DFT results

PBE0 run on barium-I finished: isotropic modulus of rigidity = 5.14 GPa, isotropic Young's modulus = 12.9 GPa, polycrystalline Poisson's ratio ν = 0.256, elastic tensor component C11 = 11.0 GPa, elastic tensor component C12 = 7.7 GPa, elastic tensor component C13 = 7.7 GPa [measured: shear modulus 4.86 GPa (A2, 298 K), Young's modulus 13 GPa (bcc), Poisson's ratio 0.28 (bcc), C11 12.6 GPa (single crystal), C12 8 GPa (single crystal)]
revTPSS run on LaPdBi (F-43m) finished: isotropic modulus of rigidity = 36.3 GPa, isotropic Young's modulus = 94.4 GPa, polycrystalline Poisson's ratio ν = 0.299, elastic tensor component C11 = 141 GPa, elastic tensor component C12 = 46.9 GPa, elastic tensor component C13 = 46.9 GPa [measured: Young's modulus 83 GPa (half-Heusler, polycrystal, spark plasma sintered, PEM)]